Task: estimate the r²SCAN+rVV10 result for a sheet of SnBiSbTe4 (space group R3m) (2 layers) (remark: doubtful).
Answer: electron affinity 4.41 eV